tetragonal SrHfO3 (space group I4/mcm), +0.75% biaxial strain in the (110) plane | optB88-vdW | energy relative to the unstrained structure 1.793 meV atom⁻¹ | average in-plane stress (tensile positive) 2.756 GPa
TaPTe (space group C2/m) | vdW-DF-C09 | density of electronic states g(E) within roughly 0.4 eV on either side of the Fermi level 0.440 states/eV per atom
Ag2CdSnBr6 (space group No. 146), cell parameters taken from Na2CdSnBr6 | PBEsol | lowest ω_opt(Γ) (< 0 if imaginary) 30.18 cm^-1 | average high-frequency dielectric constant 5.563 | direction-averaged n(0) 2.359
Al2O3 (space group No. 36), +3% biaxial strain parallel to (001) | r2SCAN | lowest ω_opt(Γ) (< 0 if imaginary) 180.7 cm^-1 | average lattice thermal conductivity at room temperature 44.43 W/(m·K) | κl,avg (300 K, no isotope scattering) 44.52 W/(m·K); vs experiment: unstrained Al2O3 (alumina): thermal conductivity 30 W/(m K) (ceramic, 298 K)
CuBC4N4 (space group No. 215), -3% [001] uniaxial strain | evGW0@PBEsol | calculated lowest direct band-gap energy E_dir 5.859 eV
Hf3AgGa2 (space group No. 123) | PET-OMat-S (machine-learned potential) | lowest ω_opt(Γ) (< 0 if imaginary) 60.16 cm^-1
HgZn2SeTe2 (space group No. 44) | r2SCAN | volume per atom 28.7 Å³/atom
Na2HfSO6 (space group No. 148) | PBEsol | volume per atom 10.1 Å³/atom
Mg4RhCu3 (space group P4/mmm) | PET-MAD-S 1.6 (machine-learned potential) | elastic stiffness constant C44 67.57 GPa | Voigt-Reuss-Hill Poisson ratio ν_VRH 0.327 | vL (polycrystal) 4.868 km/s | polycrystalline transverse sound velocity 2.466 km/s | Debye characteristic temperature from elastic data 334.6 K
HgSbO2F (space group No. 11) | rVV10 | volume per atom 16.6 Å³/atom
AgO2 (space group No. 71) | optB88-vdW | density of electronic states g(E) within roughly 0.2 eV on either side of the Fermi level 1.057 states/eV per atom
Ta2ZrN3 (space group No. 194) | r²SCAN+SOC | volume per atom 11.3 Å³/atom
K2SrGeCl6 (space group No. 146) | evGW0@PBEsol | calculated band-gap energy 6.14 eV
Zn2BN2Cl (space group C2/c) | PBEsol | lowest ω_opt(Γ) (< 0 if imaginary) 66.83 cm^-1 | average high-frequency dielectric constant 4.469 | direction-averaged n(0) 2.114
CdHgSe2 (space group No. 8), -0.75% biaxial strain parallel to (001) | PET-MAD-S 1.6+D3(BJ) (machine-learned potential) (remark: without LO-TO splitting) | highest Γ-point phonon frequency 188 cm^-1
perovskite-type Sc3BIn | rSCAN | calculated band-gap energy 0.00 eV
FeNi2Te4 (space group No. 12) | r2SCAN (remark: without LO-TO splitting) | highest Γ-point phonon frequency 209 cm^-1
BaSrAuBi (space group No. 216) | EV93 | electron effective mass m* 0.15 m₀
merenskyite (PdTe2) | HSE06 | density of electronic states g(E) within roughly 0.4 eV on either side of the Fermi level 0.379 states/eV per atom
Cd2HgZn2S5 (space group No. 160) | r2SCAN (remark: doubtful) | in-plane (⊥ c) lattice thermal conductivity at room temperature 2.853 W/(m·K) | c-axis κ_lat at room temperature 0.873 W/(m·K) | κl,avg (300 K, no isotope scattering) 2.241 W/(m·K)
InGa2AlP4 (space group No. 115), +1% biaxial strain parallel to (001) | TM | volume per atom 21.6 Å³/atom
Hf3MoN4 (space group No. 25) | PBEsol | lowest ω_opt(Γ) (< 0 if imaginary) 118.1 cm^-1
Y3CoAl3Si2 (space group P-62m) | PBEsol | lowest ω_opt(Γ) (< 0 if imaginary) 139.7 cm^-1 | ρab (phonon-limited, 300 K) 35.20 μΩ-cm | c-axis electron-phonon resistivity at room temperature 28.55 μΩ-cm | electron-phonon coupling strength λ 0.206 | 300 K electron mean free path 9.794 nm
Ga3AlP2Sb2 (space group R3m), -1.2% uniaxial strain along [11-20] | HSE06 | calculated band-gap energy 0.19 eV